DFT results

Q: What does GFN1-xTB (tight binding) give for W2Nb2Se7Te in P3m1?
A: The density of electronic states g(E) within roughly 0.4 eV on either side of the Fermi level is 0.566 states/eV per atom, the Voigt–Reuss–Hill shear modulus is 24.79 GPa, the Hill-averaged Young's modulus is 65.10 GPa, the elastic modulus C11 is 117.1 GPa, the elastic modulus C12 is 27.17 GPa and the elastic modulus C13 is 25.17 GPa.

Q: What does PBE give for TiMoCoAl in F-43m?
A: The lowest ω_opt(Γ) (< 0 if imaginary) is 139.9 cm-1.

Q: What does PBE give for Pb2HfTiO6 in P4/mmm?
A: The computed VBM–CBM gap is 1.6 eV.

Q: What does PBEsol give for YSc3GaN5 in Cm (lattice fixed to that of YSc3InN5)?
A: The electron band mass is 0.30 m_0.

Q: What does PBEsol give for Ga2InAsSb2 in P3m1?
A: The density of electronic states g(E) within roughly 0.2 eV on either side of the Fermi level is 0.083 states/eV per atom.

Q: What does PBEsol give for a freestanding sheet of YCI (εxx = +2.25%, other strain components zero, x ∥ shortest lattice vector)?
A: The density of electronic states g(E) within roughly 0.2 eV on either side of the Fermi level is 0.268 states/eV per atom, the E_strain is 3.016 meV atom⁻¹ and the 2D uniaxial stress σ (positive in tension) is 2.213 N/m.

Q: What does PBE give for half-Heusler TiPtSn in F-43m?
A: The lowest ω_opt(Γ) (< 0 if imaginary) is 175.3 cm-1, the average ε∞ is 20.70, the long-wavelength refractive index n∞ averaged over polarisation directions is 4.550 and the birefringence n∥ − n⊥ relative to the optic axis is 0.000.

Q: What does MACE-MPA-0 (machine-learned potential) give for Mn6TeSe5 in R32?
A: The lowest ω_opt(Γ) (< 0 if imaginary) is 66.30 cm-1.

Task: estimate the mBJ result for MgCd2Se3 in P2_1 (ε_[010] = +1%, uniaxial).
Answer: electron band mass 0.22 m_0

Q: What does PBEsol give for BaSrSn2S6 in Imm2?
A: The cell volume per atom is 24 A^3/atom.

Task: estimate the rigid-ion Morse (force field) result for ordered Sn0.5Ge0.5O2 in I-4m2 (under uniaxial strain of +2.4% in the [001] direction, other dimensions fixed) (remark: without LO-TO splitting).
Answer: highest-frequency Γ mode without LO–TO splitting 820 cm-1

Task: estimate the PBEsol result for KLaTi2O6 in P4/mmm.
Answer: crystal density 5.200 g/cm^3 and average nearest-neighbor distance 2.100 Å

Task: estimate the PBE result for InGaZnO4 in R3m (+0.75% biaxial strain in the (0001) plane).
Answer: electron band mass 0.18 m_0
In the lab, unstrained InGaZnO4 (amorphous) shows an electron mass of 0.34 m_e.

Task: estimate the HSE03 result for a freestanding sheet of TiS2.
Answer: computed VBM–CBM gap 0.4 eV

Q: What does PBEsol give for BaSrO2 in R-3m?
A: The crystal density is 4.164 g/cm^3, the average nearest-neighbor distance is 2.342 Å, the lattice parameter along the a axis is 4.058 Å, the unit cell dimension c is 21.55 Å and the ⟨d⟩ from the Sr site to its 2 NNs is 2.218 Å.

Task: estimate the PBE result for SrHfSb2S2 in P4mm.
Answer: cell volume per atom 25 A^3/atom